First-principles data

the reaction hfac* + N2H4* → Hhfac* + NH2NH* on Rh(100), Hhfac: hexafluoroacetylacetone (enol), hfac: hexafluoroacetylacetonate; harmonic transition-state theory on rev-vdW-DF2 (remark: this method missed its lab check on barriers; a lower minimum lies just before the saddle); common logarithm of the rate constant of the forward reaction in s⁻¹ per site, at 200 °C and unit coverages: 12.1; common logarithm of the rate constant of the forward reaction in s⁻¹ per site, at 300 °C and unit coverages: 12.1; common logarithm of the rate constant of the forward reaction in s⁻¹ per site, at 400 °C and unit coverages: 12.1
reaction Co(iPr-dad)2* → Co(CH3CH(CH3)NCHCNCH(CH3)CH3)(iPr-dad)* + H* on Si-terminated CoSi2(111) precovered with 4.0 I per nm², 1.49 nm² cell, iPr-dad: 1,4-diisopropyl-1,4-diazabutadiene; rev-vdW-DF2 (remark: this method missed its lab check on clean surfaces' barriers); activation barrier relative to the adsorbed reactant: 1.06 eV; ETS relative to the gas-phase reactant: -0.25 eV; ΔETS relative to the clean surface (gas-phase reference for both): 0.46 eV
4-atom Co cluster on the bare GaN(101̄0) surface, minimum-energy configuration found, non-reacted with the surface; rev-vdW-DF2 (remark: the same calculation in r2SCAN+rVV10 missed its lab check; the intact adatom is only metastable; the flat form isn't level); energy gain per atom on clustering of isolated adatoms (positive if clustering is favourable): 0.87 eV; E_(N−1) + E1 − EN (adsorbed clusters and isolated adatom): 0.94 eV
fluorinated (001) surface of monoclinic HfO₂ with a bridging F coverage of 7.6 nm⁻², F atom (in C5HF6O2; bonded to C, and to Hf of the surface) of reacted hexafluoroacetylacetone (enol) (split into C5HF6O2 (on Hf) and H (on O)), surface coverage 0.95 nm⁻²; PBEsol ΔSCF on r²SCAN+rVV10 geometries (remark: not checked against measurements; one of several forms of this termination; the surface is metastable, as it has a lower form; other products may be lower); F 1s chemical shift relative to F bonded to C in gas-phase Hhfac, mean over 3 alike atoms: -0.60 eV
La₂Si₂O₇ in the amorphous state, one Kr atom, lowest-energy site in one cell, centered 2.61 Å from the nearest atom of the pristine glass, shortest contact Kr–O 2.85 Å; r²SCAN on r²SCAN+rVV10 geometries (remark: not checked against measurements; a learned potential made the glass); E_sol (vs. free gas, < 0 if bound): 0.75 eV
splitting of surface-bound N₂H₄ into 2 surface-bound NH₂ fragments on the (111) face of iridium already carrying 2.9 CH₂CHCH₂ per square nanometer, in-plane cell area 1.03 nm²; harmonic transition-state theory on RPBE//rev-vdW-DF2 (remark: the layer rearranges into a higher form than its reference, and a lower one may exist; any barrier to entering the layer is left out); log10 of the reactive sticking probability at 300 °C, assuming no blocking by the layer: -9.4
gas-phase dissociative electron attachment e⁻ + SbH2(OtBu) → SbH2 + OtBu⁻; CCSD(T)//ωB97X-D3(BJ) (remark: not checked against measurements); thermochemical threshold at 0 K: 0.93 eV
ferroelectric Pca2_1 HfO₂(001) film sandwiched between Rh(110) electrodes under short-circuit conditions, 8 cation planes thick, fcc Rh strained to fit the film, abrupt single-domain model, polarization counted from cubic fluorite, polarized from bottom to top, with one O moved from the film's outermost layer into the electrode at the top interface, one per 79 Å², neutral cell; r²SCAN+rVV10 (remark: this method missed its lab check; includes a slide or shear of the stack); energy cost of moving the O atom from the film into the electrode: 4.02 eV
neutral complex [Mn(C₂H₄NO₂)₂(H₂O)₂] in water, distorted octahedral, sextet, ligand bound by 2 amine N and 2 carboxyl O; ligand, in any protonation state: glycinate; B3LYP-D4/C-PCM with no outer waters; harmonic wavenumber of the highest-frequency mode: 3835 cm-1
amorphous indium gallium zinc oxide with an atomic ratio of In:Ga:Zn = 2:3:1, O atom (bonded to 2 In and 2 Ga; to 1 In and 2 Ga without the defect; 2.95 Å from the defect) at interstitial H (charge -1; as a hydroxyl; nearest metals In at 2.6 Å, Ga at 2.8 Å, In at 2.9 Å, Ga at 3.0 Å and In at 3.1 Å); r²SCAN (remark: not checked against measurements; a learned potential made the glass; metals trap two of the electrons, and in HSE06 such forms are almost never as stable as charge +1; includes a lasting rearrangement of the glass; without the cell's charged background, about 0.2 eV higher per unit of positive charge; with the core hole its sign may differ); initial-state O 1s core-level binding energy shift relative to the O average in the defect-free film: 0.73 eV; initial-state contribution to the O 1s binding energy shift, referenced to the same atom with no defect present: 0.79 eV
Ti-doped m-Hf₀.₅Zr₀.₅O₂ (P21/c), 12.5 cat% Ti, Hf₁₄Zr₁₄Ti₄O₆₄ SQS supercell, one configuration, matched to the polar phase's (111) plane at -2% biaxial strain, own lowest-energy orientation; r²SCAN+rVV10 (remark: not checked against measurements; the monoclinic phase is strongly distorted); mean static dielectric constant at fixed strain: 26.0; strain-clamped static permittivity along the film normal, long axis at ~55° and twofold axis at ~55° to the normal, normal within its acute angle: 24.8; ε∞ (mean): 4.93; lowest principal clamped static permittivity ε^S: 16.6; intermediate principal value of the clamped static dielectric tensor: 26.0; greatest principal value of the static relative permittivity tensor at zero strain change: 35.2
shorted MIM capacitor with Pt(110) electrodes and a tetragonal (P42/nmc) HfO₂(100) dielectric, 8 cation planes thick, clamped to the polar phase's lattice, pseudocubic indices, fourfold axis in the plane along the polar phase's long axis, fcc Pt strained to fit the film, abrupt single-domain model, at the narrower of its two interfaces; r²SCAN+rVV10 (remark: not checked against measurements; the electrode is strained by up to 6.2%; the film didn't stay uniform, so its phase and any polarization are only the starting ones; an electrode reconstructed; the film reconstructed here); areal number density of film O to electrode Pt contacts: 7.6 per nm²; d_min(O_film–Pt_electrode): 2.02 angstrom; average O–Pt contact length (O in the film, Pt in the electrode): 2.08 angstrom; areal number density of film Hf to electrode Pt contacts: 20.4 per nm²; d_min(Hf_film–Pt_electrode): 2.72 angstrom; average Hf–Pt contact length (Hf in the film, Pt in the electrode): 3.20 angstrom
V₂AlC (vanadium aluminium carbide) (space group No. 194), point defect Ti_Al; RPBE on r²SCAN geometries (remark: not checked against measurements); heat of solution of titanium (references: bulk Ti and bulk Al): 0.55 eV
otherwise H-covered Si(110), band of the Sn-H stretch of SnH3 bonded to Si (one mode per cell) at the reacting site after the step SnH4(g) → SnH3* + H* (at two bonded surface atoms (bare Si and bare Si)), 1.3 nm² cell; GGA-PBEsol (remark: the product may have lower forms); harmonic frequency ω: 1878 cm-1
polar orthorhombic (Pca21) ZrO2 with La on 6.25% of the cation sites and Ta on 6.25% of the cation sites, (001) film at -2% biaxial strain, one quasi-random Zr28La2Ta2O64 cell, uniform polarization reversal with oxygen crossing the cation planes, through Pbcm; GGA-PBEsol (remark: not checked against measurements); ferroelectric switching barrier: 108.1 meV per formula unit; total energy change on polarization reversal with the dopant configuration frozen: -0.4 meV per formula unit; spontaneous polarization Ps (half the switched charge along c): 66.9 μC/cm2
the gas-phase reaction HCl + Si(CH3)(OSiH3)3 → CH4 + SiCl(OSiH3)3, second reactant: a molecular model of a methyl; surface modeled: a low-k organosilicate; ωB97X-D3(BJ); ΔS_rxn at 298 K and 1 bar: 9.1 J/(mol K)
clean TiC(100) surface, ordered monolayer of the thiol C8H18S (R-SH → RS* + ½ H2, R = octyl), areal density 4.29 nm⁻², 2-molecule supercell; rev-vdW-DF2; total number of gauche linkages in the tails: 0 per cell; mean count of surface attachment bonds: 2.5 per molecule; bond distance between the adsorbate S and the surface C: 1.81 angstrom; mean molecule–substrate sulfur–titanium bond distance: 2.59 angstrom
hydroxylated wz-ZnO(0001) at a bridging-OH density of 5.6 nm⁻², reaction O-H* + InCl3 → O-InCl2* + HCl (first ligand exchange), in-plane supercell area of 1.08 nm²; r²SCAN+rVV10 (remark: the polar slab has an unscreened field); calculated electronic gap of the thin slab model with its surface states prior to the reaction step: 1.53 eV; calculated thin-slab Eg including surface states after reaction and desorption of any gaseous byproduct: 1.57 eV
rutile tin(IV) oxide, point defect Al_Sn, total magnetic moment 2 μB for q = +1 and 1 μB for q = 0; DD-r²SCAN (remark: such values missed their lab check); effective mode energy in charge state +1, one-dimensional +1/0 configuration coordinate: 29 meV; E_rel (q = 0, from the q = +1 geometry): 1.34 eV; Huang–Rhys factor S for relaxation in charge state 0 from the geometry of charge state +1: 37; effective mode energy in charge state 0, one-dimensional +1/0 configuration coordinate: 32 meV; spectral width of the emission at T = 0 K (e⁻ capture, initial q = +1): 0.50 eV
amorphous indium gallium zinc oxide with an atomic ratio of In:Ga:Zn = 2:1:1, In atom (bonded to 6 O; to 7 O without the defect; 2.25 Å from the defect) at an O vacancy holding one H (charge +1; as H on metal; the missing O was bonded to 3 In and 1 Zn; nearest metals In at 2.0 Å, Zn at 2.0 Å, In at 2.3 Å, In at 2.4 Å and Ga at 3.2 Å); r²SCAN (remark: not checked against measurements; a learned potential made the glass; without the cell's charged background, about 0.2 eV higher per unit of positive charge; with the core hole its sign may differ); initial-state In 1s core-level binding energy shift relative to the In average in the defect-free film: 0.03 eV; initial-state contribution to the In 1s binding energy shift, referenced to the same atom with no defect present: 0.40 eV
wurtzite AlN (space group P63mc), Au on Al's site, neutral, 2 unpaired electrons; r²SCAN + T-matrix (remark: not checked against measurements; leaves out scattering by the defect's spin or reorientation; rough, as its electronic state depends on the k-points); lowest phonon scattering resonance frequency (sharp or broad) from phase-shift analysis: 1.7 THz
SiH3Cl adsorbed on Si-terminated tetragonal MoSi2(112) precovered with 2.4 (CH3)3CN per nm², 1.65 nm² cell; r²SCAN+rVV10//rev-vdW-DF2 (remark: the same calculation in rev-vdW-DF2 missed its lab check on clean surfaces; the clean surface's cell may differ in width); adsorption energy difference from the bare surface (positive if weaker): 0.01 eV
CH₃CH₂O adsorbed on Ru(0001) with an F precoverage of 11.8 nm⁻², in-plane cell area 1.02 nm²; rev-vdW-DF2 (remark: this method missed its lab check on clean surfaces); formation energy w.r.t. CH₄(g) + H₂O(g) + H₂(g): 1.16 eV; adsorption energy difference from the bare surface (positive if weaker): 0.46 eV
the reaction Ru(Me-amd)2(CO)2* → Ru(Me-amd)2(CO)* + CO* on Al/Ru-terminated RuAl(110), Me-amd: N,N'-dimethylacetamidinate; RPBE//rev-vdW-DF2 (remark: the barrier may be too low, as DFT didn't follow the whole path); activation barrier relative to the adsorbed reactant: 0.07 eV; ETS relative to the gas-phase reactant: -0.58 eV
Mo (molybdenum) (space group No. 229), ordered Zn-for-Mo substitution (1 per 16 Mo sites), charge-neutral Mo₁₅Zn cell with Pm-3m symmetry, uniaxial tensile loading along [100], all other stress components relaxed to zero; r²SCAN; transverse strain ε⊥ orthogonal to [010] and the load under an applied tensile strain of 15%: -4.6 %
AlSb (aluminium antimonide) (space group No. 216), primary Sb recoil, struck atom coordinated to 4 Al, 144 atoms per cell, 0 K, momentum transfer along [-0.08 -1 -0.75], 33° off the direction to a bonded atom, Sb lying 4.3 Å downrange at a lateral offset of 0.7 Å; r²SCAN molecular dynamics (remark: not checked against measurements); TDE for any surviving defect: 23.7 eV; threshold displacement energy for Frenkel pair formation (not necessarily involving the struck atom): 23.7 eV
C_i near the SiO₂/4H-SiC(112̄0) interface, 0.7 Å deep in a-SiO₂ from interface 2, 1 C + 1 O bonded in charge state +2, 1 O + 2 Si bonded in charge state -2; HSE (remark: one site in one model; shallow levels aren't counted; includes a wider rearrangement of the stack); stable charge state q at EF = EV (4H-SiC): 2 e; stable charge state at the CBM of 4H-SiC: -1 e
amorphous SiO₂ surface carrying 4.1 × 10¹⁴ OH/cm², band of the O-H stretch of hydrogen-bonded OH bonded to Si (one mode per cell) at the reacting site before the step O-H* + O-HfBr3* → (O)2HfBr2* + HBr (earlier: HfBr4 binds at O-H and loses Br as HBr), in-plane cell area of 1.5 nm²; r²SCAN+rVV10 (remark: such values missed their lab check in r2SCAN+rVV10; one small patch, and a learned potential made the glass); harmonic frequency ω: 3518 cm-1; harmonic wavenumber after deuteration (H → D): 2567 cm-1
Fe(110) carrying one adatom, reaction Fe* + 2 HCl(g) + 2 pyridine(g) → FeCl2(py)2(g) + H2(g) (py = pyridine) at the added Fe atom (originally bonded to 4 Fe), surface area of 1.44 nm² per cell; r²SCAN+rVV10 (remark: not checked against measurements); overall energy of reaction per atom etched: -2.64 eV
dissociation of adsorbed Ni(PF₃)₄ into adsorbed Ni(PF₃)₃ and PF₃ on the Al/Ni-terminated NiAl(110) surface bearing 11.0 H atoms per nm², in-plane cell area 1.64 nm²; r²SCAN+rVV10//rev-vdW-DF2 (remark: the same calculation in rev-vdW-DF2 missed its lab check on clean surfaces' barriers); activation barrier relative to the adsorbed reactant: 1.59 eV; ETS relative to the gas-phase reactant: 0.97 eV; ΔETS relative to the clean surface (gas-phase reference for both): -0.04 eV
Ga-Zn-O in the amorphous phase (Ga:Zn at. ratio 1:2), O atom (bonded to 4 Zn; 2.88 Å from the defect) at an O vacancy with one H 3.9 Å away (charge -1; as H on metal; the missing O was bonded to 4 Zn; the metals nearest to the vacant site are Zn at 1.6 Å, Zn at 1.8 Å, Zn at 1.9 Å, Zn at 2.1 Å and Zn at 2.9 Å); r²SCAN (remark: not checked against measurements; a learned potential made the glass; it may ionize in a larger cell; metals trap two of the electrons, and in HSE06 such forms are almost never as stable as charge +1; without the cell's charged background, about 0.2 eV higher per unit of positive charge; with the core hole its sign may differ); initial-state O 1s core-level binding energy shift relative to the O average in the defect-free film: 0.02 eV; initial-state contribution to the O 1s binding energy shift, referenced to the same atom with no defect present: 0.16 eV
substitutional Pt on the Ti site in amorphous Ti₄₇N₃₃O₂₀, site-averaged; r²SCAN (remark: not checked against measurements; a learned potential made the glass; other atoms move most in some hops; some hops don't start from their lowest state; only 1 site gave a value; sites were chosen for an easy hop of the host's atom); vacancy exchange barrier with a neighboring Ti vacancy: 0.64 eV